According to HSE, a Sb–vacancy defect pair (Sb_Ge–V_Ge) in tetragonal germanium dioxide (charge -2, spin 1/2, about C1 symmetry, nucleus: Ge with 6 O at 1.85 to 1.91 Å, 1.91 Å from the atom with the most spin) (remark: the isotropic part lacks core polarization) has a principal ⁷³Ge hyperfine value (smallest in size) of 11.4 MHz, a principal ⁷³Ge hyperfine value (middle in size) of 11.8 MHz and a principal ⁷³Ge hyperfine value (largest in size) of 12.2 MHz.

According to HSE, an Al–S defect pair (Al_Ge–S_Ge) in diamond-cubic germanium in Fd-3m, #227 (at the measured lattice, charge 0, spin 1/2, about C3v symmetry, nucleus: Ge with 4 Ge at 2.45 to 2.46 Å, 9.78 Å from the atom with the most spin, mean of 3 alike) (remark: the cell is far too small for this state; sensitive to the k-mesh; rough, as it's sensitive to the k-mesh; the isotropic part lacks core polarization) has a principal ⁷³Ge hyperfine value (smallest in size) of -5.62 MHz, a principal ⁷³Ge hyperfine value (middle in size) of -5.63 MHz and a principal ⁷³Ge hyperfine value (largest in size) of -5.90 MHz.

At the HSE level, a Cr interstitial defect (Cr_i) in zinc blende SiGe (an ordered alloy, charge +1, spin 5/2, about Td symmetry, nucleus: Ge with 4 Si at 2.40 to 2.46 Å and 1 Cr at 2.82 Å, 2.82 Å from the atom with the most spin, mean of 6 alike) (remark: the isotropic part lacks core polarization) shows a principal ⁷³Ge hyperfine value (smallest in size) of 0.20 MHz, a principal ⁷³Ge hyperfine value (middle in size) of -0.31 MHz and a principal ⁷³Ge hyperfine value (largest in size) of -2.00 MHz.